First-principles data

Within r²SCAN, CaAgGa2Al2 in P-3m1, No. 164 is found to have a free-carrier plasma frequency of 5.30 eV, a Fermi velocity v_F (rms) of 8.56 ×10⁵ m/s, a ρλ of 15.6 ×10⁻¹⁶ Ω m², a minimum plasma frequency of 4.83 eV, a largest principal value of ω_p of 6.13 eV and a resistivity scaling figure of merit ρλ for the best axis of 12.3 ×10⁻¹⁶ Ω m².
Mg5Ir2 in P63/mmc, No. 194 was studied in r²SCAN, where its free-carrier plasma frequency equals 3.49 eV, its Fermi velocity v_F (rms) equals 4.74 ×10⁵ m/s, its ρλ equals 22.0 ×10⁻¹⁶ Ω m², its minimum plasma frequency equals 2.69 eV, its largest principal value of ω_p equals 4.70 eV and its resistivity scaling figure of merit ρλ for the best axis equals 13.4 ×10⁻¹⁶ Ω m².
Y3RhCu3 in C2/m, No. 12 was studied in r²SCAN, where its free-carrier plasma frequency equals 3.16 eV, its Fermi velocity v_F (rms) equals 3.51 ×10⁵ m/s, its ρλ equals 18.6 ×10⁻¹⁶ Ω m², its minimum plasma frequency equals 2.45 eV, its largest principal value of ω_p equals 3.76 eV and its resistivity scaling figure of merit ρλ for the best axis equals 13.3 ×10⁻¹⁶ Ω m².
L21 Ni2MnAl was studied in r²SCAN, where its free-carrier plasma frequency equals 6.84 eV, its Fermi velocity v_F (rms) equals 5.14 ×10⁵ m/s, its ρλ equals 7.14 ×10⁻¹⁶ Ω m² and its current spin polarisation P equals 61 %.
Sc2MnRh5B2 in P4/mbm, No. 127 was studied in r²SCAN, where its free-carrier plasma frequency equals 3.20 eV, its Fermi velocity v_F (rms) equals 3.90 ×10⁵ m/s, its ρλ equals 19.8 ×10⁻¹⁶ Ω m², its minimum plasma frequency equals 2.15 eV, its largest principal value of ω_p equals 4.64 eV and its resistivity scaling figure of merit ρλ for the best axis equals 9.71 ×10⁻¹⁶ Ω m².
Within r²SCAN, Sr3CuSn3 in C2/m is found to have a free-carrier plasma frequency of 2.38 eV, a Fermi velocity v_F (rms) of 4.76 ×10⁵ m/s, a ρλ of 43.1 ×10⁻¹⁶ Ω m², a minimum plasma frequency of 1.74 eV, a largest principal value of ω_p of 3.17 eV and a resistivity scaling figure of merit ρλ for the best axis of 26.2 ×10⁻¹⁶ Ω m².
Within r2SCAN+U, CuPdO2 in Pmmm is found to have a free-carrier plasma frequency of 1.42 eV, a Fermi velocity v_F (rms) of 2.66 ×10⁵ m/s, a ρλ of 71.8 ×10⁻¹⁶ Ω m², a minimum plasma frequency of 1.32 eV, a largest principal value of ω_p of 1.56 eV and a resistivity scaling figure of merit ρλ for the best axis of 53.9 ×10⁻¹⁶ Ω m².
YbBi2 in Cmcm was studied in r2SCAN+rVV10, where its free-carrier plasma frequency equals 4.30 eV, its Fermi velocity v_F (rms) equals 6.24 ×10⁵ m/s, its ρλ equals 18.7 ×10⁻¹⁶ Ω m², its minimum plasma frequency equals 1.89 eV, its largest principal value of ω_p equals 5.34 eV and its resistivity scaling figure of merit ρλ for the best axis equals 12.2 ×10⁻¹⁶ Ω m².